First-principles data

[DFT (r2SCAN)] Al11CaFe (C2/m): 46 component of the elastic stiffness tensor in Voigt notation = -4.0 GPa
[DFT (r2SCAN)] AgCu2GeF8 (P-1): 45 component of the elastic stiffness tensor in Voigt notation = 1.8 GPa, 46 component of the elastic stiffness tensor in Voigt notation = -8.6 GPa, 56 component of the elastic stiffness tensor in Voigt notation = -2.4 GPa
[DFT (r2SCAN)] Au3Pd8 (C2/m): 11 component of the elastic stiffness tensor in Voigt notation = 236 GPa, 12 component of the elastic stiffness tensor in Voigt notation = 160 GPa, 13 component of the elastic stiffness tensor in Voigt notation = 130 GPa, 22 component of the elastic stiffness tensor in Voigt notation = 202 GPa, 23 component of the elastic stiffness tensor in Voigt notation = 163 GPa, 33 component of the elastic stiffness tensor in Voigt notation = 229 GPa
[DFT (r2SCAN)] CuScHfS4 (Imma): 11 component of the elastic stiffness tensor in Voigt notation = 152 GPa, 12 component of the elastic stiffness tensor in Voigt notation = 49.0 GPa, 13 component of the elastic stiffness tensor in Voigt notation = 64.0 GPa, 22 component of the elastic stiffness tensor in Voigt notation = 135 GPa, 23 component of the elastic stiffness tensor in Voigt notation = 67.5 GPa, 33 component of the elastic stiffness tensor in Voigt notation = 126 GPa
[DFT (r2SCAN)] C5Nb5Ti (C2/m): 44 component of the elastic stiffness tensor in Voigt notation = 148 GPa, 55 component of the elastic stiffness tensor in Voigt notation = 184 GPa, 66 component of the elastic stiffness tensor in Voigt notation = 141 GPa, 15 component of the elastic stiffness tensor in Voigt notation = -21.7 GPa, 25 component of the elastic stiffness tensor in Voigt notation = -1.5 GPa, 35 component of the elastic stiffness tensor in Voigt notation = 27.9 GPa
[DFT (r2SCAN)] Ag2CuF6Zn (P2_1/c): 11 component of the elastic stiffness tensor in Voigt notation = 109 GPa, 12 component of the elastic stiffness tensor in Voigt notation = 64.1 GPa, 13 component of the elastic stiffness tensor in Voigt notation = 71.7 GPa, 22 component of the elastic stiffness tensor in Voigt notation = 104 GPa, 23 component of the elastic stiffness tensor in Voigt notation = 65.3 GPa, 33 component of the elastic stiffness tensor in Voigt notation = 105 GPa
[r2SCAN+U] MnCrSnO6 (P42nm): 11 component of the elastic stiffness tensor in Voigt notation = 300 GPa, 12 component of the elastic stiffness tensor in Voigt notation = 208 GPa, 13 component of the elastic stiffness tensor in Voigt notation = 160 GPa, 33 component of the elastic stiffness tensor in Voigt notation = 453 GPa, 44 component of the elastic stiffness tensor in Voigt notation = 107 GPa, 66 component of the elastic stiffness tensor in Voigt notation = 229 GPa
[DFT (r2SCAN)] Mg12RhZn6 (R-3): 15 component of the elastic stiffness tensor in Voigt notation = 11.4 GPa